Computed values

Crystal, Space group, Case, Theory, Remark, Result
ZrSnS2Te2, "C2/m, #12", -, rev-vdW-DF2, -, cell length a 6.571 Å; length of lattice vector b 3.802 Å; lattice constant c 12.48 Å; ρ_calc 5.638 g/cm3; average nearest-neighbor distance 2.758 Å; average distance from Zr to its 6 nearest neighbors 2.888 Å
Ti6Co2NiPd3, "Cmmm, #65", -, r2SCAN, doubtful: the cell and its end members may not have kept one structure, energy relative to the composition-weighted average of Ti2CoPd and Ti2NiPd in their P4/mmm forms 1.201 meV atom⁻¹
Al2GaP2As, Imm2, -, SevenNet-0+D3(BJ) (machine-learned potential), -, atomic volume 21 Å3/atom
YScN2, "C2/m, #12", -, HSE06, -, calculated largest E_g near the Fermi energy 1.033 eV; calculated energy of the lowest unoccupied state relative to the highest occupied state 1.033 eV
TaVPt6, "P4/mmm, #123", "neutral vanadium on the Ta site, 32-atom cell, from the pure elements", r²SCAN+rVV10, -, defect formation enthalpy ΔH_f 0.5 eV
FeSi-type RuSi, P213, "F substituting for Si, 1 in 16", r2SCAN, -, cell length a 4.708 Å; average distance from the dopant site to its 13 nearest neighbors 2.747 Å; per-atom volume change ΔV/V_0 -0.109 %
Tl2MnSnBr6, "R-3, #148", -, PET-OMat-S (machine-learned potential), -, ΔE_f -1.0 eV per atom
IrCo5, "Cm, #8", "(010) face, 6.4 Å film", r2SCAN, -, average DOS within approximately ±0.2 eV of the Fermi level 0.734 states/eV per atom; spin polarization around the Fermi energy -66.76 %; largest local magnetic moment (spin contribution) 2.109 Bohr magnetons